Within rev-vdW-DF2//r2SCAN+rVV10, bis(2,4-dimethylpentadienyl)ruthenium adsorbed on a full inhibitor layer of (dimethylamino)trimethylsilane (bound by SiMe3(NMe2) + H* → SiC3H9* + C2H7N; 0.7 per nm²) on methylated amorphous SiO₂ with 2.8 Si-CH₃/nm² and 1.4 OH/nm² (model of SiOCH) (lateral cell area: 1.45 nm²) (remark: not checked against measurements; one patch of a glass that a learned potential made; the slab may have a lower form) is found to have an energy of molecular adsorption, with negative values meaning bound of -0.62 eV. Tetrakis(dimethylamido)hafnium adsorbed on a full inhibitor layer of N,N-dimethylaniline (bound by PhNMe2 → C8H10N* + ½ H2; 2.0 per nm²) on clean W(110) (lateral cell area: 1.48 nm²) was studied in optB88-vdW//r2SCAN+rVV10 (remark: not checked against measurements), where its energy of molecular adsorption, with negative values meaning bound equals -1.05 eV. Within ωB97M-V//r2SCAN+rVV10, tetrakis(dimethylamido)hafnium adsorbed on a full inhibitor layer of 2,2,6,6-tetramethyl-3,5-heptanedione (enol) (bound by Hthd + NH2* → C11H19O2* + NH3; 1.7 per nm²) on a-Si₃N₄ with an areal density of 4.3 per nm² for NH₂ and 4.3 per nm² for NH (lateral cell area: 1.16 nm²) (remark: not checked against measurements; one patch of a glass that a learned potential made; the slab has a lower form) is found to have an energy of molecular adsorption, with negative values meaning bound of -0.79 eV. Within rev-vdW-DF2//r2SCAN+rVV10, RuO4 adsorbed on a full inhibitor layer of HCOOH (bound by HCOOH → CHO2* + ½ H2; 7.6 per nm²), less one molecule per cell, on clean Ru(0001) (lateral cell area: 1.57 nm²) (remark: not checked against measurements; the inhibitors move aside, over an unknown barrier) is found to have an energy of molecular adsorption, with negative values meaning bound of -2.12 eV. Within optB88-vdW//r2SCAN+rVV10, MoO2Cl2 adsorbed on a full inhibitor layer of pivalic acid (bound by tBuCOOH + OH* → C5H9O2* + H2O; 3.6 per nm²) on amorphous Al₂O₃ with 7.2 OH/nm² (lateral cell area: 1.11 nm²) (remark: not checked against measurements; one patch of a glass that a learned potential made; the slab has a lower form) is found to have an energy of molecular adsorption, with negative values meaning bound of -0.42 eV.